Q: What does DFT (r2SCAN) give for the (110) surface of Sr2Pd2Zn3 (C2/m) (11.4 Å film)?
A: The density of states within about 0.2 eV of the Fermi level is 0.463 states/eV per atom.

Q: What does DFT (r2SCAN) give for a film with its surfaces parallel to the (001) planes of RhNb (t ≈ 11 Å, outermost Nb atoms replaced with Ta)?
A: The density of states within about 0.2 eV of the Fermi level is 0.642 states/eV per atom.

Task: estimate the r²SCAN+rVV10 result for Ni₂La₃Si₃ (010) (Cmcm, No. 63) (10.9 Å slab).
Answer: density of states within about 0.2 eV of the Fermi level 0.588 states/eV per atom

Q: What does DFT (PBEsol) give for the (10-10) surface of ScCuGe (P-62m) (5.6 Å film)?
A: The density of states within about 0.2 eV of the Fermi level is 0.473 states/eV per atom.